HSE06 (partly with r2SCAN force constants) + T-matrix and Boltzmann transport run on 3C-SiC [F-43m], Sr on Si's site, charge +2, 2 unpaired electrons, no free-carrier scattering (remark: the same calculation in r2SCAN missed its lab check on dopants that give free carriers; the defect's scattering is probably a little low; leaves out scattering by the defect's spin or reorientation; may not be converged in the phonon mesh; from a small supercell, whose images affect the defect strongly) finished: κph (T = 300 K, n_def = 1 × 10¹⁷ cm⁻³) = 537 W/m·K, phonon thermal conductivity at 300 K and a defect density of 1 × 10¹⁸ cm⁻³ = 511 W/m·K, phononic thermal conductivity at 300 K with 1 × 10¹⁹ defects per cubic centimetre = 397 W/m·K, lattice thermal conductivity κL (300 K, 1e20 defects/cm³) = 177 W/m·K